Calculated properties

Task: estimate the HSE06 hybrid DFT result for neutral Zr_{Al} in Zr3CoPtNiAl3 (space group P3) (27-atom cell, chemical potentials of the pure elements) (remark: doubtful: it includes the strain energy of another functional's geometry).
Answer: formation energy E_f 1.9 eV

Q: What does DFT (PBEsol) give for neutral B_{Pd} (13-fold site) in CaYPd8B2 (space group P-31m) (36-atom cell, chemical potentials of the pure elements)?
A: The formation energy E_f is 1.8 eV.

Q: What does DFT (PBEsol) give for the (010) surface of SrS3 (space group Aea2) (4.0 Å film)?
A: The surface energy γ is 0.3 J/m2.

Task: estimate the MACE-MPA-0+D3(BJ) (machine-learned potential) result for a sheet of CeH2P2O6 (space group P-3m1) (2 layers).
Answer: energy of cleavage 0.3 J/m2

Q: What does r2SCAN+rVV10 give for RuNi2Cu (space group R3m)?
A: The average volume per atom is 12 Å³/atom.

Task: estimate the PET-OMat-S (machine-learned potential) result for Ru3Ni2Cu (space group C2).
Answer: ΔE_f 0.2 eV/atom

Q: What does r2SCAN meta-GGA give for neutral Vac_{Hf} (next to 2 C and 4 N) in Hf3ZrC2N2 (space group C2/m) (cell size N_atoms = 32)?
A: The average DOS within approximately ±0.4 eV of the Fermi level is 0.161 states/eV per atom.

Q: What does r2SCAN+SOC give for the (110) surface of Sr3CaZn2 (space group P4mm) (8.1 Å film)?
A: The work function Φ is 2.7 eV.

Task: estimate the r2SCAN meta-GGA result for the (110) face of B2 neptunium monoarsenide (9.7 Å thin film).
Answer: work function Φ 3.8 eV

Q: What does MEAM (force field) give for Ag2Cu7 (space group I4/mmm) (remark: doubtful: it relaxed to a cell whose proportions differ from the given one's by over 8%)?
A: The average volume per atom is 13 Å³/atom.

Task: estimate the HSE06 hybrid DFT result for Al6P5As (space group C2).
Answer: theoretical band gap 2.1 eV

Task: estimate the HSE06 hybrid DFT result for Al_{Cd} in Mg2CdZnTe4 (space group Amm2) (substituted fraction x = 1/4).
Answer: theoretical largest E_g near the Fermi energy 2.176 eV and theoretical HOMO-LUMO energy gap ΔE_HL 0.000 eV

Task: estimate the DFT (PBEsol) result for S_{I} in BaH4O2I2 (space group C2/c) (substituted fraction x = 1/8) (remark: doubtful: the result may have an error that comes from the set-up or the analysis).
Answer: largest on-site spin moment 0.393 μB

Q: What does r2SCAN+rVV10 give for Pb_{In} in Ge2BiInTe5 (space group P3m1) (substituted fraction x = 1/4)?
A: The substitutional energy is 0.0 eV.

Q: What does HSE06+D3(BJ) give for Pd3Te2Se2 (space group Cm)?
A: The theoretical band gap is 0.0 eV.

Task: estimate the DFT (PBEsol) result for FeIr2Pt (space group I-4m2).
Answer: net spin moment 0.8 μB/atom

Task: estimate the r2SCAN+SOC result for TaNbWRu (space group F-43m) (remark: doubtful).
Answer: average DOS within approximately ±0.2 eV of the Fermi level 0.386 states/eV per atom

Q: What does DFT-LDA give for MgNbZn2 (space group P4/mmm) (remark: doubtful: it includes the strain energy of another functional's geometry)?
A: The ΔE_f is -0.1 eV/atom.

Q: What does r2SCAN meta-GGA give for ScNaV2O7 (space group C2)?
A: The theoretical band gap is 3.5 eV.

Q: What does SCAN+rVV10 give for N_{As} in SC16 gallium monoarsenide (substituted fraction x = 1/16) (remark: doubtful: it includes the strain energy of another functional's geometry)?
A: The substitutional energy is 0.9 eV.

Q: What does r2SCAN+rVV10 give for Na_{Mo} (6-fold site) in beta′-molybdic anhydride (substituted fraction x = 1/8) (remark: doubtful: it includes the strain energy of another functional's geometry)?
A: The substitutional energy is 11.6 eV.

Task: estimate the PBEsol+SOC result for the (10-10) surface of Li3NdBi2 (space group P-3m1) (8.1 Å film).
Answer: net spin moment 0.5 μB/atom

Q: What does r2SCAN+rVV10 give for Ti2ZnAl3 (space group P63/mmc)?
A: The average volume per atom is 15 Å³/atom.

Q: What does HSE06 hybrid DFT give for a (11-20) film of Fe6Co (about 10 Å thick ({321} on the underlying cubic axes), with Ru for the outermost Fe)?
A: The work function Φ is 4.6 eV.